1. ZrSSe (S-Zr-Se from the bottom) on ZrSe2 bilayer sliding from AbC AcB to AbC BaC stacking, sites lettered from the bottom, anions in capitals, strained to a common lattice: r²SCAN+rVV10 (remark: not checked against measurements) interlayer binding energy in AbC BaC stacking 16.14 meV Å⁻², sliding energy barrier from AbC BaC stacking 12.59 meV per unit cell, sliding barrier per area out of AbC BaC stacking 1.028 meV Å⁻², sliding energy barrier from AbC AcB stacking 12.41 meV per unit cell, peak shear stress τ_max, sliding from the AbC BaC stacking 235 MPa
2. monoclinic (P21/c) ZrO2 with Ga on 3.12% of the cation sites and V on 3.12% of the cation sites, stress-free, one quasi-random Zr30GaVO64 cell: r2SCAN meta-GGA (remark: not checked against measurements) tr(ε∞)/3 4.92
3. MgZn3Se4 [P-43m, #215], Ir replacing Mg, an ordered alloy, with the pure elements as reservoirs: rev-vdW-DF2 with HSE06 band edges (remark: not checked against measurements) formation energy ΔEf with the Fermi level at the center of the bandgap 4.84 eV, thermodynamically stable charge state at EF = E_VBM + Eg/2 0.00 e
4. am-InGaZnO4, O atom (neighbours Ga at 1.92 Å (which has 4 O), In at 2.12 Å (5 O), Zn at 2.19 Å (4 O), In at 2.29 Å (4 O); 2.54 Å from the defect) at an O vacancy holding one H (charge -1; as H on metal; the missing O was bonded to 3 In and 1 Zn; nearest metals In at 1.7 Å, Zn at 1.7 Å, In at 2.1 Å, In at 2.5 Å and Ga at 3.6 Å): r2SCAN meta-GGA (remark: not checked against measurements; a learned potential made the glass; it may ionize in a larger cell; metals trap two of the electrons, and in HSE06 such forms are almost never as stable as charge +1; without the cell's charged background, about 0.2 eV higher per unit of positive charge; with the core hole its sign may differ) initial-state contribution to the O 1s binding energy shift from the average over O atoms in the defect-free film 0.63 eV, initial-state O 1s core-level binding energy shift relative to the same atom in the defect-free structure 0.34 eV
5. c-indium oxide, As replacing O, net spin 0 μB at charge +3 and 1 μB at charge +2, in a metastable form at charge +3: r2SCAN meta-GGA (remark: it has rearranged away from the named sites; a lower electronic state was found; one charge is never the lowest (negative U); one vibration describes it poorly; the host also self-traps holes; such barriers missed their lab check, and real ones can be far lower) classical hole-capture energy barrier from the crossing of the configuration-coordinate curves, initial charge +2 0.21 eV
6. bare diamond(100)-(2×1) with unbuckled dimers, etch step NF3(g) → F (on 1 C) + NF2 (near the surface, with no covalent bond to it) (NF3 breaking its N-F bond), 1.01 nm² cell: r²SCAN+rVV10 (remark: not checked against measurements; r2SCAN+rVV10's magnetism here may be an artefact) energy barrier from the adsorbed reactants to the transition state 0.32 eV, TS energy relative to isolated reactants 0.12 eV, overall activation energy (maximum energy increase from any state to any subsequent state) 0.32 eV
7. F_O in amorphous In-Ga-Zn-O (In:Ga:Zn = 10:1:1), at an O site originally bonded to Ga at 1.83 Å, Zn at 1.94 Å, In at 2.13 Å, Fermi level at the conduction band minimum, against ½F2 and ½O2: HSE06 (relaxed in HSE06) (remark: a learned potential made the glass; not checked against measurements; one site in one model; may include the glass's own relaxation; includes a lasting rearrangement of the glass; the glass itself moved as HSE06 relaxed it) E_f (q = +1) -1.72 eV
8. BN [F-43m], Mg on B's site next to Mg on B's site, charge -1, spin 1/2, about C2v symmetry, nucleus: N with 2 B at 1.46 Å and 2 Mg at 1.86 Å, with the most spin: r²SCAN on HSE06 geometries (remark: in a test radical the isotropic part was over 25% off the all-electron value) a_iso(¹⁴N) 28.1 MHz, axial part b of the ¹⁴N hyperfine interaction (A∥ = a_iso + 2b) 26.1 MHz
9. copper [Fm-3m, #225], atomic silicon adsorbed on the (111) surface, unreconstructed, with the A step (close-packed, with a square microfacet), on the vicinal (557) surface with terraces 12.4 Å wide, one Si per 7.6 Å of step, with Si at the step, bonded to 2 Cu of the step's foot, 2 Cu of the step's edge and 1 Cu of the terrace: DFT (PBEsol) (remark: not checked against measurements) E − E(most stable terrace site) -1.05 eV
10. polar orthorhombic (Pca21) Hf0.5Zr0.5O2 with Y on 6.25% of the cation sites and Ta on 6.25% of the cation sites, (001) film at +2% biaxial strain, one quasi-random Hf14Zr14Y2Ta2O64 cell, uniform polarization reversal with the polar and spacer layers swapping roles: r2SCAN meta-GGA (remark: the same calculation in r2SCAN+rVV10 missed its lab check; real films switch at far lower fields) Ec,int from the path's maximum slope, forward direction 27.1 MV/cm, intrinsic Ec from the steepest slope of the path (backward) 23.8 MV/cm
11. Al(CH3)2Cl* dissociation to Al(CH3)2* + Cl* on the Al/Ir termination of IrAl(110), Cl-precovered at 7.8 nm⁻², 1.02 nm² cell: rev-vdW-DF2 (remark: this method missed its lab check on clean surfaces' barriers; the layer rearranges into a higher form than its reference, and a lower one may exist; no saddle was found on the path; the clean surface's value is doubtful) change in energy of the proposed path's highest point on going from the clean to the covered surface, both measured from the gas 3.37 eV
12. α-cristobalite SiO2(101) with 4.9 single silanols per nm², C atom (in a molecule with no bond to the surface; bonded to 3 H and Si; one of 6 alike) of intact adsorbed SiMe3(NHSiMe3), coverage 0.61 per nm²: HSE06 ΔSCF on r²SCAN+rVV10 geometries (remark: not checked against measurements) core-level C 1s binding-energy shift (relative to C bonded to 3 H and Si in gaseous SiMe3(NHSiMe3)) -0.16 eV
13. antiparallel bilayer of H-WTe2 on SnS2 midway between AbC AcA and AbC BaB stacking, sites lettered from the bottom, anions in capitals, strained to a common lattice: optB86b-vdW (remark: not checked against measurements; rough, as the gap is nearly or fully closed; sensitive to the choice of valence shells) energy relative to AbC AcA stacking 33.69 meV per unit cell, interlayer spacing d (between the facing atomic planes) 3.326 angstrom
14. Al3Hf [I4/mmm, #139], D022 structure: PBEsol on rescaled r²SCAN geometries bulk electronic density of states at EF 0.310 states/(eV atom)
15. aqueous cleavage of the Ge-Ge bond of Ge(OGeH3)(GeH3)2-GeH3 (a cluster model of germanium under its native oxide) by water, 3 further explicit waters, in pure water, associative path: ωB97M-V/SMD//B3LYP-D4 (remark: this method missed its lab check; ωB97M-V's barriers for Ge and SiGe are far above those from measured etch rates) gas-phase ΔEel part of the activation Gibbs energy at 25 °C 114.3 kJ mol⁻¹, solvation contribution to the Gibbs free energy of activation (implicit solvent, 25 °C) -24.1 kJ mol⁻¹, ΔZPVE term in ΔG‡ (25 °C) 1.6 kJ mol⁻¹, thermal enthalpy term in the activation free energy at 25 °C -3.1 kJ mol⁻¹, entropic component of the activation free energy (−TΔS, 25 °C) 53.7 kJ mol⁻¹
16. amorphous SiO2 capped with amorphous HfO2, Si atom (bonded to 4 O at 1.57 to 1.64 Å; bonded to the added O; 0.3 Å into the amorphous SiO2 from the interface) at interstitial O (charge -2; 1.1 Å into the amorphous HfO2 from the interface) in a stack: HSE06 ΔSCF (remark: atoms' shifts narrowly missed their lab check; one small model of the interface; the frozen core made Si's shifts 12% too large in test molecules) Si 2p binding energy shift with respect to the same atom without the defect -1.54 eV
17. monoclinic hafnium oxide, Sn-Ba pair (Sn_Hf–Ba_Hf), charge -1, spin 1/2, about C1 symmetry, nucleus: Hf with 7 O at 1.98 to 2.34 Å, 2.23 Å from the atom with the most spin: PBEsol on HSE06 geometries local spin population from Voronoi analysis -0.009 electrons
18. gas-phase TS for protolytic formation of Zr(CH3O)2Cl2 from Zr(CH3O)Cl3 and CH3OH with release of HCl, singlet path: ωB97X-D3(BJ) length of the forming H–Cl bond 1.39 angstrom, Mayer bond order of the developing hydrogen–chlorine bond 0.73
19. p(2×1)-O/Mo(110) (0.5 ML, threefold hollow), N atom (in C8H21N2Si; bonded to 2 C and Si; one of 2 alike) of reacted SiH2(NEt2)2 (split into C8H21N2Si (on O) and H (on Mo)), coverage 0.55 per nm²: RPBE ΔSCF on r²SCAN+rVV10 geometries (remark: not checked against measurements; other products may be lower) core-level N 1s binding-energy shift (relative to N bonded to 2 C and Si in gaseous SiH2(NEt2)2, after adding the adsorbate-free surface's work function) -0.40 eV
20. gaseous SiMe3(vinyl), name: vinyltrimethylsilane: G0W0@ωB97X-D3(BJ)//ωB97X-D3(BJ) (remark: not checked against measurements) ionization energy of occupied level 11, counted from the highest, degenerate levels grouped 22.0 eV, ionization energy of occupied level 12, counted from the highest, degenerate levels grouped 22.8 eV, ionization energy of occupied level 13, counted from the highest, degenerate levels grouped 24.0 eV
21. the reaction cyclo[CH(SiI3)CHCHCHCH]* → (Cp)* + SiI3* on Si-terminated ZrSi2(021) (axes c < a < b): harmonic transition-state theory on RPBE//rev-vdW-DF2 base-10 logarithm of the forward reaction rate constant in s⁻¹ at 200 °C 1.7, base-10 logarithm of the forward reaction rate constant in s⁻¹ at 300 °C 3.9, base-10 logarithm of the forward reaction rate constant in s⁻¹ at 400 °C 5.5, common logarithm of the rate constant of the back reaction in s⁻¹ per site, at 300 °C and unit coverages -0.8, base-10 logarithm of the reactive sticking coefficient at 300 °C -16.6
22. Au_i in amorphous Al2O3, charge +3, mean over cells' lowest sites: r2SCAN meta-GGA (remark: this method missed its lab check; a learned potential made the glass) separation of the gold atom from its closest neighbor 1.99 angstrom
23. AlO/RuAl(110) with mixed Al/Ru termination: rev-vdW-DF2 (remark: this method missed its lab check) formation energy E_f with respect to solid aluminum and gaseous H2O and H2 -1.57 eV
24. short-circuited TiN(111)/Pca2_1-Hf0.5Zr0.5O2(001)/TiN(111) heterostructure with each electrode terminated by its Ti plane, 8 cation planes thick, ordered alloy, rock-salt TiN strained to fit the film, abrupt single-domain model, polarization counted from cubic fluorite, with 1/2 O added and 1/2 H added for each outermost cation at its top interface, polarized away from the top interface: HSE06 band edges on the r²SCAN+rVV10 line-up (remark: this method missed its lab check; the film became distorted at an interface) electron Schottky barrier height with polarization pointing away from the interface 1.20 eV, φBn at the interface where P points from the film into the electrode 0.78 eV, EF − EV at the interface that the polarisation points away from 4.54 eV, EF − EV at the interface that the polarisation points towards 4.96 eV